According to r2SCAN molecular dynamics, the recoil ejection of AlF2 from the surface of reconstructed amorphous Al2O3 with OH, plus 7.2 HF per nm² (one trajectory at 0 K in a 1.11 nm² cell, AlF2 recoiling as a unit along the outward normal with 11.28 eV, having 1 Al-O and 2 Al-F bonds to the surface and its Al 1.99 Å under the highest atom) (remark: may be off, as the trajectory didn't conserve energy well; a learned potential made the glass) has a θ of ejected AlF3 (from the normal, on clearing the surface) of 15 deg, a tangential translational energy of the AlF3 fragment as it breaks free of the surface of 0.13 eV, an internal kinetic energy of AlF3 at the moment of escape of 1.46 eV, a kinetic energy of the substrate when the AlF3 group clears the surface of 2.24 eV and a maximum atomic displacement in the slab as the AlF3 clears the surface of 3.16 Å.
According to r2SCAN molecular dynamics, the recoil ejection of SiH from the surface of β-Si3N4(0001) slab with 6.0 Si–H groups and 6.0 NH groups per nm² (19.9 eV center-of-mass recoil of SiH along the outward normal, with its Si atom 1.16 Å below the highest atom and 3 Si-N bonds to the substrate, cell area 1.50 nm², T = 0 K, one trajectory) (remark: may be off, as the trajectory didn't conserve energy well) has a θ of ejected SiH2(NH) (from the normal, on clearing the surface) of 59 deg, a tangential translational energy of the SiH2(NH) fragment as it breaks free of the surface of 0.60 eV, an internal kinetic energy of SiH2(NH) at the moment of escape of 1.98 eV, a kinetic energy of the substrate when the SiH2(NH) group clears the surface of 3.46 eV and a maximum atomic displacement in the slab as the SiH2(NH) clears the surface of 1.04 Å.
At the r2SCAN molecular dynamics level, the recoil ejection of HfF from the surface of reconstructed bare m-HfO2 (001), with O swapped for 2 F at 8.5 nm⁻² (one trajectory at 0 K in a 1.06 nm² cell, HfF recoiling as a unit along the outward normal with 6.349 eV, having 1 Hf-O and 5 Hf-F bonds to the surface and its Hf 1.57 Å under the highest atom) (remark: may be off, as the trajectory didn't conserve energy well) shows a θ of ejected HfF4 (from the normal, on clearing the surface) of 24 deg, a tangential translational energy of the HfF4 fragment as it breaks free of the surface of 0.10 eV, an internal kinetic energy of HfF4 at the moment of escape of 0.44 eV, a kinetic energy of the substrate when the HfF4 group clears the surface of 1.23 eV and a maximum atomic displacement in the slab as the HfF4 clears the surface of 1.02 Å.